half-Heusler MgCuSb (F4̄3m), (100) surface plane; r²SCAN; WF 4.00 eV
CaPt₃Al₂ (P6/mmm), (112̄1) surface plane; r²SCAN; WF 4.29 eV
Fe₂Co₃ (I4/mmm), (107) surface plane; r²SCAN; WF 4.61 eV
TiMn₂ Laves phase, (0001) surface plane; r²SCAN; WF 3.36 eV
CaNi4P3 (P4/mmm), (102) surface, no spin; r²SCAN; WF 3.97 eV
Mn₃Ga₂Al₂ (Cmmm), (010) surface plane; r²SCAN; WF 4.53 eV
Mn₆Fe₇ (R3̄m), (011̄2) surface plane; r²SCAN; WF 4.18 eV
PtAs₂ (C2/c), (100) surface plane; r²SCAN; WF 5.12 eV
YNi₄As₂ (P4₂/mnm), (201) surface plane, no spin; r²SCAN; WF 4.15 eV
NbCuSi (P4/nmm), (110) surface plane; r²SCAN; WF 4.48 eV
SnV₂O₆ (P3̄1m), (112̄2) surface plane; r²SCAN; WF 5.44 eV
PrPd2Si (Pnma), (101) surface; r²SCAN; WF 2.83 eV
Hf₃Zn₅ (Cmcm), (310) surface plane; r²SCAN; WF 4.32 eV
Ti₃Be₂Si₃ (Cmcm), (131) surface plane; r²SCAN; WF 4.42 eV
MnPtAl (P63/mmc), (10-12) surface; r²SCAN; WF 4.50 eV
CuRuO4 (Cmmm), (111) surface; r²SCAN; WF 6.33 eV
Nd₃Ni₂Al₅ (P4/mbm), (100) surface plane, no spin; r2SCAN+rVV10; WF 3.39 eV
HfTa₃N₆ (P2₁/m), (101̄) surface plane; r²SCAN; WF 4.98 eV
Fe₂Rh₅Ge (Pbam), (041) surface plane; r²SCAN; WF 4.80 eV
Ti₁₀Si₃As₃ (P6̄2m), (101̄0) surface plane; r²SCAN; WF 4.44 eV
L10 CuAu (P4/mmm), (101) surface; r²SCAN; WF 4.97 eV
Co₃Ga₂Ge (Cmmm), (151) surface plane; r²SCAN; WF 4.54 eV
rocksalt LaTe, (100) surface plane; r²SCAN; WF 2.80 eV
Li₂Mg₃Si₂ (R3̄m), (0001) surface plane; r²SCAN; WF 2.90 eV
V2IrB2 (Pnnm), (221) surface; r²SCAN; WF 4.89 eV
Fe₂MnGa (I4/mmm), (110) surface plane; r²SCAN; WF 3.99 eV
GdGaSn₂ (Cmcm), (001) surface plane; r²SCAN; WF 4.00 eV
MnFePd₆ (P4/mmm), (113) surface plane; r²SCAN; WF 4.67 eV
antiperovskite Fe3SnC (Pm-3m), (111) surface; r²SCAN; WF 4.75 eV
pyrite-type PdAs₂, (110) surface plane; r2SCAN+rVV10; WF 4.82 eV
CaCo2Ga3 (Cmcm), (100) surface; r²SCAN; WF 3.29 eV
Zr₅AlSn₃ (P6₃/mcm), (101̄0) surface plane; r²SCAN; WF 4.28 eV